Calculated properties

rev-vdW-DF2 predicts that a 5-layer stack of WS2 in AbA CaC BcB CaC AbA stacking (sites lettered from the bottom, anions in capitals) (remark: not checked against measurements) has a ⟨φ⟩_2 − ⟨φ⟩_1 (layer averages of the electrostatic potential at the atoms, numbered from the lowest layer) of 68.8 mV, a ⟨φ⟩_3 − ⟨φ⟩_2 (layer averages of the electrostatic potential at the atoms, numbered from the lowest layer) of 60.9 mV, a ⟨φ⟩_4 − ⟨φ⟩_3 (layer averages of the electrostatic potential at the atoms, numbered from the lowest layer) of -60.9 mV and a ⟨φ⟩_5 − ⟨φ⟩_4 (layer averages of the electrostatic potential at the atoms, numbered from the lowest layer) of -68.8 mV.

harmonic transition-state theory on RPBE//rev-vdW-DF2 predicts that the surface reaction SiCl3OC(CH3)(CHC(CH3)(O))(ads) → acac(ads) + SiCl3(ads) on CsCl-type RuSi(110) with Ru/Si termination (acac: acetylacetonate) (remark: a lower, chelated state may have been missed; DFT didn't follow the whole path; the reactant is unbound in this method, so this means little) has a log10(k_f/s⁻¹) at 200 °C of 0.2, a log10(k_f/s⁻¹) at 300 °C of 2.4 and a log10(k_f/s⁻¹) at 400 °C of 3.9.

r²SCAN on PBEsol geometries predicts that nitrogen atoms inserted at random interstitial positions in cubic iridium (space group Fm-3m, No. 225) (2.9 per 100 lattice sites) has an approximate relative contribution of iridium to the PDOS at E_F of 100 % and an approximate relative contribution of nitrogen to the PDOS at E_F of 0.0 %.

r²SCAN-D4/SMD//B3LYP-D4 with no outer waters and a literature proton hydration energy gives the proton dissociation step [TiO(H3PO4)(H2O)4]^2+ <=> [TiO(H2PO4)(H2O)4]^+ + H^+ in water (ligand, in any protonation state: phosphate) (remark: the same calculation in ωB97M-V/SMD missed its lab check; the method's mean absolute error on like measurements is 4.0 log units) a negative base-10 logarithm of the acid dissociation constant at 25 °C of -6.8.